MgP₂ (Cmce, #64) / r2SCAN shifted to the HSE06 gap / refractive index along the a axis at 589 nm: 3.80 / refractive index for 589 nm light polarised parallel to the b-axis: 3.75 / refractive index along the c axis at 589 nm: 3.60
Ga₅La₃GeO₁₄ (P321, #150) / r2SCAN shifted to the HSE06 gap / refractive index at 589 nm (E ⊥ c): 1.91 / refractive index along the c axis at 589 nm: 1.92
ZrBa₂OSe₃ (Immm, #71) / r2SCAN+rVV10 shifted to the HSE06 gap / refractive index along the a axis at 589 nm: 2.49 / refractive index for 589 nm light polarised parallel to the b-axis: 2.97 / refractive index along the c axis at 589 nm: 2.85
TbNiSO₇H₃ (Pnma, #62) / r2SCAN+U shifted to the HSE06 gap / refractive index along the a axis at 589 nm: 1.72 / refractive index for 589 nm light polarised parallel to the b-axis: 1.70 / refractive index along the c axis at 589 nm: 1.71
RhGaCoO₄ (P4₁22, #91) / r2SCAN+U shifted to the HSE06 gap / refractive index at 589 nm (E ⊥ c): 2.25 / refractive index along the c axis at 589 nm: 2.27
Li₃CoB₂O₆ (P1̄, #2) / r2SCAN+U shifted to the HSE06 gap / n (λ = 589 nm, E at 36° to b): 1.68 / refractive index at 589 nm for light polarized at 55° to a: 1.87 / refractive index at 589 nm for light polarized at 37° to a: 1.93
NaCs₂Se₂ (C2/m, #12) / r2SCAN+rVV10 shifted to the HSE06 gap / refractive index for 589 nm light polarised parallel to the b-axis: 2.08 / refractive index at 589 nm for light polarized at 49° to a: 2.15 / n at 589 nm along the indicatrix axis 25° from the crystallographic c axis: 2.43
alpha-VO₄Te / r2SCAN+U shifted to the HSE06 gap / refractive index at 589 nm for light polarized at 31° to a: 2.28 / refractive index for 589 nm light polarised parallel to the b-axis: 2.32 / n at 589 nm along the indicatrix axis 15° from the crystallographic c axis: 2.42